| Compound | System | Functional | Remark | Isotropic hyperfine coupling constant A_iso of the 91Zr nucleus with the most spin density, charge state 0 [MHz] |
|---|---|---|---|---|
| interstitial H near the interface of amorphous ZrO2 on amorphous Al2O3 | 0.6 Å into the amorphous Al2O3 from interface 1, bonded to 1 O at charge +1, bonded to 1 Al + 1 Zr at charge -1 | HSE | one site in one model; the H stays a proton, with its electrons on the stack's own atoms; this method missed its lab check | 62.1 |
| interstitial H near the interface of monoclinic ZrO2(001) on amorphous SiO2 | 0.9 Å into the amorphous SiO2 from interface 1, bonded to 1 O at charge +1, bonded to 1 Si at charge -1 | HSE | one site in one model; the H stays a proton, with its electrons on the stack's own atoms; this method missed its lab check | 77.6 |